DFT results

Q: What does HSEsol give for Al2GeTe in I-42d?
A: The cell volume per atom is 26.2 Å^3/atom.

Task: estimate the r2SCAN+rVV10 result for CaCu2O4 in I41/a.
Answer: theoretical bandgap energy 0.98 eV

Task: estimate the DFT-r2SCAN result for ordered Ta0.5Nb0.5O2(110) surface in I41.
Answer: specific surface energy 1.13 J m⁻²

Q: What does r2SCAN+rVV10 give for the (11-1) surface of Ca2Si5N8 in Cc (remark: may be polar)?
A: The specific surface energy is 2.34 J m⁻².

Q: What does r2SCANh give for CaBiTaO5 in Pbca?
A: The cell volume per atom is 14.2 Å^3/atom.

Q: What does r2SCAN+U give for Fe2P3O10(10-1) surface in P21/m?
A: The specific surface energy is 0.78 J m⁻².

Q: What does DFT-r2SCAN give for ZrTaOs(001) surface in Imma?
A: The specific surface energy is 2.92 J m⁻².

Q: What does r2SCAN+rVV10 give for GaGeS3 in P-31m?
A: The theoretical direct gap Eg^dir is 2.05 eV.

Q: What does DFT-r2SCAN give for NiPdSn4 in P4/mmm?
A: The magnetic moment is 0.00 μ_B/atom.

Q: What does DFT-r2SCAN give for K3Ca2BiO6 in C2/m?
A: The cell volume per atom is 15.7 Å^3/atom.

Q: What does DFT-r2SCAN give for Fe7Ga3 in C2/m?
A: The ρ_calc is 8.06 g cm⁻³, the ΔE vs. competing phases is 18 meV per atom, the cohesive energy Ec is 4.22 eV per atom and the density of states at the Fermi energy is 0.42 per eV per atom.

Q: What does Meep, on r2SCAN give for α-lanthanum metaborate (gap: own, wavelength: 365, pitch: 164, height: 292)?
A: The efficiency η of a metalens zone (λ = 365 nm) is 39.7 %.

Q: What does Boltzmann equation in r2SCAN+rVV10, with Cs's mass set to 39.1 give for CsLiCdTe2 in I-4m2 (temperature: 300, mass of: Cs, mass: 39.1)?
A: The relative coherence contribution to the lattice thermal conductivity at 300 K (BTE, r2SCAN, one element's mass changed) is 3.00 %, the 4-phonon to total scattering rate ratio τ_4ph⁻¹/τ_tot⁻¹ for heat-carrying modes with one element's mass rescaled (phonon BTE, r2SCAN, 300 K) is 14.0 %, the mean free path Λ50 at which the normalized cumulative κ_lat reaches 0.5 (r²SCAN BTE, one element's mass modified, T = 300 K) is 20.3 nm, the a-axis lattice thermal conductivity κ_lat at 300 K with mass substitution on one element (r2SCAN, phonon BTE) is 1.72 W/m·K, the b-direction κph at 300 K from the Peierls–Boltzmann equation at the r²SCAN level, with one element assigned a different atomic mass is 1.72 W/m·K and the κL along c at 300 K (r2SCAN BTE, mass of one atomic species changed) is 0.80 W/m·K.

Task: estimate the r2SCAN+rVV10 result for KInTe2 in I4/mcm.
Answer: largest principal value of the r2SCAN BTE lattice thermal conductivity tensor at 300 K 3.11 W/m·K

Task: estimate the DFT-HSE06 result for ordered BeTe0.5Se0.5 in I-42d.
Answer: theoretical direct gap Eg^dir 2.94 eV and theoretical Eg (with SOC) 2.73 eV

Task: estimate the DFT-r2SCAN result for Hf2AlN MAX phase(10-12) surface.
Answer: specific surface energy 1.99 J m⁻²

Task: estimate the DFT-HSE06 result for Ga2Ge2O7 in P21/c.
Answer: n-type Fermi surface complexity factor Nv*K* from HSE06 1, smallest principal electron effective mass (HSE06) 0.31 m0, effective mass m* of electrons along the axis of largest mass from the HSE06 hybrid functional 0.34 m0, minimum vertical separation between the two lowest conduction bands near the CBM (HSE06) 2.21 eV, assured Nv*K* for electrons (HSE06) 1 and assured electron DOS mass mde calculated with the HSE06 hybrid functional 0.32 m0

Task: estimate the r2SCAN, for the best-conducting or the mean polarisation result for MnCuSb2 in P-3m1.
Answer: lowest plasmon energy ħω_p (highest-conductivity or averaged polarization) 15.76 eV

Task: estimate the r2SCAN+U+rVV10 result for KCu2H3P2O8F2 in C2/m (remark: the magnetic order is undecided).
Answer: magnetic moment 0.11 μ_B/atom

Q: What does Boltzmann equation in the hybrid HSE06 give for La3YO6 in Ia-3 (temperature: 300)?
A: The mean phonon thermal conductivity at 300 K from Boltzmann transport with the HSE06 hybrid functional is 6.23 W/m·K, the κL along the lowest-κL direction (HSE06, 300 K) is 6.23 W/m·K, the anisotropy factor κ_lat(max)/κ_lat(min) at T = 300 K from the BTE with the HSE06 hybrid functional is 1.00, the average phonon linewidth-to-frequency ratio at 300 K from the Boltzmann transport equation with HSE06 is 2.28 % and the κC/(κP + κC) at 300 K (phonon BTE, HSE06) is 10.15 %.

Q: What does DFT-r2SCAN give for the (102) surface of BaZnPF in P4/nmm?
A: The specific surface energy is 0.52 J m⁻².

Q: What does r2SCAN+U, with HSE06's ε∞ give for tetragonal Ba2CoSi2O7?
A: The highest Γ-point phonon frequency including LO–TO splitting is 1050 cm-1.

Q: What does Boltzmann equation in the hybrid HSE06 give for CaGaP in Cmcm (temperature: 300, grain: 20) (remark: without scattering by electrons; metallic, and in good metals electrons carry most of the heat; the lattice part leaves out scattering by electrons, so may be too high)?
A: The mean phonon thermal conductivity at 300 K from Boltzmann transport with the HSE06 hybrid functional is 7.39 W/m·K, the smallest eigenvalue of κ_lat (HSE06, phonon BTE, T = 300 K) is 5.17 W/m·K, the anisotropy factor κ_lat(max)/κ_lat(min) at T = 300 K from the BTE with the HSE06 hybrid functional is 1.68 and the orientation-averaged phonon thermal conductivity at 300 K for a crystallite size of 20 nm, calculated with the HSE06 hybrid functional is 3.1 W/m·K.

Q: What does r2SCAN+rVV10 give for SrNiPdBi2 in P4/nmm?
A: The theoretical bandgap energy is 0.00 eV.